DFT (PBEsol) run on Tl2CaGeS4 in I-42m (remark: doubtful: the cell is unstable against strain in DFT) finished: elastic constant C11 = 51.70 GPa, elastic constant C12 = 12.55 GPa, elastic constant C13 = 20.74 GPa, elastic constant C33 = 82.45 GPa, elastic constant C44 = -6.87 GPa
PET-MAD-S 1.6 (machine-learned potential) run on SnGeAs2 in I-42d (remark: doubtful: it relaxed to a cell whose proportions differ from the given one's by over 8%) finished: elastic constant C11 = 83.62 GPa, elastic constant C12 = 62.43 GPa, elastic constant C13 = 32.12 GPa, elastic constant C33 = 29.05 GPa, elastic constant C44 = 12.36 GPa
MACE-MPA-0 (machine-learned potential) run on CrCu3 in Fm-3m (remark: not the ground state) finished: elastic constant C11 = 130.5 GPa, elastic constant C12 = 130.6 GPa, elastic constant C44 = 96.76 GPa
SevenNet-l3i5 (machine-learned potential) run on InTaF6 in Fm-3m finished: elastic constant C11 = 38.96 GPa, elastic constant C12 = 7.92 GPa, elastic constant C44 = 0.13 GPa
DFT (PBEsol) run on lutetium orthotantalate in I4_1/a (remark: doubtful: the cell is unstable against strain in DFT) finished: elastic constant C11 = 280.2 GPa, elastic constant C12 = 142.1 GPa, elastic constant C13 = 69.28 GPa, elastic constant C33 = 231.7 GPa, elastic constant C44 = 26.48 GPa
PET-OMat-S (machine-learned potential) run on Ti7Ge in Pm-3 finished: elastic constant C11 = 139.4 GPa, elastic constant C12 = 85.57 GPa, elastic constant C44 = -1.74 GPa
DFT (PBEsol) run on RbCl3 in R-3m finished: elastic constant C11 = 10.57 GPa, elastic constant C12 = 8.64 GPa, elastic constant C13 = 8.01 GPa, elastic constant C33 = 15.30 GPa, elastic constant C44 = -0.05 GPa
DFT (PBEsol) run on AgPt2Ga in I4/mmm (remark: doubtful: the cell is unstable against strain in DFT) finished: elastic constant C11 = 204.4 GPa, elastic constant C12 = 224.2 GPa, elastic constant C13 = 179.8 GPa, elastic constant C33 = 247.5 GPa, elastic constant C44 = 60.17 GPa
SevenNet-0 (machine-learned potential) run on Ba3Bi2O5Se in P4/mmm (remark: doubtful: the cell is unstable against strain in DFT) finished: elastic constant C11 = 149.9 GPa, elastic constant C12 = 41.54 GPa, elastic constant C13 = 22.60 GPa, elastic constant C33 = 73.26 GPa, elastic constant C44 = -19.57 GPa
PET-OMat-S (machine-learned potential) run on Sc3Co in P6_3/mmc (remark: doubtful: the cell is unstable against strain in DFT) finished: elastic constant C11 = 70.44 GPa, elastic constant C12 = 65.05 GPa, elastic constant C13 = 68.55 GPa, elastic constant C33 = 101.9 GPa, elastic constant C44 = -45.35 GPa
vdW-DF-C09 run on LaCuAu2 in I4/mmm (remark: doubtful: the cell is unstable against strain in DFT) finished: elastic constant C11 = 83.96 GPa, elastic constant C12 = 152.8 GPa, elastic constant C13 = 110.2 GPa, elastic constant C33 = 132.2 GPa, elastic constant C44 = -18.28 GPa
MACE-MPA-0 (machine-learned potential) run on RbCs2P in Fm-3m finished: elastic constant C11 = 15.70 GPa, elastic constant C12 = 15.76 GPa, elastic constant C44 = 9.56 GPa
DFT (PBEsol) run on Ba2TlNbO6 in I4/m finished: elastic constant C11 = 210.0 GPa, elastic constant C12 = 87.85 GPa, elastic constant C13 = 104.1 GPa, elastic constant C33 = 228.0 GPa, elastic constant C44 = -0.45 GPa
PET-OMat-S (machine-learned potential) run on ZnNiH3 in Pm-3m (remark: doubtful: the cell is unstable against strain in DFT) finished: elastic constant C11 = 191.1 GPa, elastic constant C12 = 62.60 GPa, elastic constant C44 = -13.67 GPa
DFT (PBEsol) run on NaLi2InP2 in P-3m1 (remark: doubtful: the cell is unstable against strain in DFT) finished: elastic constant C11 = 66.57 GPa, elastic constant C12 = 55.07 GPa, elastic constant C13 = 18.02 GPa, elastic constant C33 = 41.29 GPa, elastic constant C44 = 17.46 GPa
MACE-MPA-0 (machine-learned potential) run on HfAuPtZn in F-43m finished: elastic constant C11 = 166.1 GPa, elastic constant C12 = 115.3 GPa, elastic constant C13 = 146.0 GPa, elastic constant C33 = 149.6 GPa, elastic constant C44 = 38.20 GPa
DFT (PBEsol) run on KCuGaBO4 in I-4 (remark: doubtful: the cell is unstable against strain in DFT) finished: elastic constant C11 = 196.3 GPa, elastic constant C12 = 140.0 GPa, elastic constant C13 = 92.62 GPa, elastic constant C33 = 124.0 GPa, elastic constant C44 = 63.64 GPa
PET-MAD-S 1.6 (machine-learned potential) run on SrTiBr6 in R-3m finished: elastic constant C11 = 11.95 GPa, elastic constant C12 = 4.31 GPa, elastic constant C13 = 5.41 GPa, elastic constant C33 = 53.81 GPa, elastic constant C44 = 4.82 GPa
hybrid DFT (HSE06) run on FeGa2Si in P6_3/mmc (remark: doubtful: the cell is unstable against strain in DFT) finished: elastic constant C11 = 172.4 GPa, elastic constant C12 = 268.2 GPa, elastic constant C13 = 65.83 GPa, elastic constant C33 = 258.5 GPa, elastic constant C44 = 24.33 GPa
MACE-MPA-0 (machine-learned potential) run on Ti5Mo4Al in P4/mmm finished: elastic constant C11 = 207.6 GPa, elastic constant C12 = 99.09 GPa, elastic constant C13 = 107.4 GPa, elastic constant C33 = 157.9 GPa, elastic constant C44 = -0.40 GPa
PET-MAD-S 1.6 (machine-learned potential) run on Ti2TaNbGe2 in P-4m2 (remark: doubtful: the cell is unstable against strain in DFT) finished: elastic constant C11 = 148.2 GPa, elastic constant C12 = 188.6 GPa, elastic constant C13 = 62.92 GPa, elastic constant C33 = 320.4 GPa, elastic constant C44 = 56.93 GPa
PET-OMat-S (machine-learned potential) run on Ru2Ni2GeSi in P4mm finished: elastic constant C11 = 193.8 GPa, elastic constant C12 = 228.2 GPa, elastic constant C13 = 171.1 GPa, elastic constant C33 = 318.8 GPa, elastic constant C44 = 54.00 GPa
DFT (PBEsol) run on indium metal in Pm-3n (remark: doubtful: the k-mesh, or the interpolation on it, may be too coarse) finished: elastic constant C11 = 64.62 GPa, elastic constant C12 = 37.06 GPa, elastic constant C44 = -9.51 GPa
DFT-LDA run on NaCl2F in P4/mmm (remark: doubtful: the cell is unstable against strain in DFT) finished: elastic constant C11 = 73.87 GPa, elastic constant C12 = 6.62 GPa, elastic constant C13 = 9.28 GPa, elastic constant C33 = 128.7 GPa, elastic constant C44 = -8.17 GPa